According to DFT-PBEsol, the In_Sn defect (site 1 of 2) in orthorhombic ordered Sn0.75Ge0.25O2 (Immm) (1 out of 6) has an energy of substitution of 2.33 eV. At the DFT-PBE level, the Bi_Ti defect (site 2 of 2) in orthorhombic Ti2WHfO8 (Cmm2) (1 out of 4) shows an energy of substitution of 5.14 eV. At the DFT-r2SCAN level, the Au_Mg defect in rhombohedral SnCdMgSiO6 (R3) (1 out of 4) shows an energy of substitution of 8.30 eV. According to DFT-PBE, a vanadium dopant on a Mo site in hexagonal ordered Mo0.5W0.5S2 (P-6m2) (1 out of 4) (remark: doubtful: it includes the strain energy of another functional's geometry) has an energy of substitution of -0.04 eV. At the PET-OMAD-S (machine-learned potential) level, Cd substituting for Tl (site 2 of 3) in Tl6Sb5Bi (P-4m2) (1 in 12) shows an energy of substitution of 0.00 eV. According to DFT (LDA), Cd substituting for Ga (next to 2 As and 2 Sb) in GaAlAsSb (Cm) (1 in 8) (remark: doubtful: it includes the strain energy of another functional's geometry) has an energy of substitution of 0.71 eV. At the DFT-r2SCAN level, the Zn_Ga defect (site 1 of 4) in rhombohedral AlGa2InAs4 (R3m) (1 out of 12) shows an energy of substitution of 0.80 eV. According to PET-MAD-S 1.6 (machine-learned potential), the Ba_Ca defect in tetragonal Li2Ca (I4_1/amd) (1 out of 8) has an energy of substitution of 0.16 eV. According to PBEsol+D3(BJ), Ge substituting for B in BPS4 (I-4) (1 in 5) (remark: doubtful: it includes the strain energy of another functional's geometry) has an energy of substitution of 1.81 eV. At the PET-OMat-S+D3(BJ) (machine-learned potential) level, S substituting for Cl (site 2 of 2) in Li4Cl3Br (Cmmm) (1 in 12) shows an energy of substitution of 2.89 eV. According to PET-OMat-S (machine-learned potential), Cr substituting for Mo in MoRu (P-6m2) (1 in 18) has an energy of substitution of 0.15 eV. At the PET-OMat-S (machine-learned potential) level, Si substituting for Al in AlPO4 (I-4) (1 in 5) shows an energy of substitution of 2.89 eV.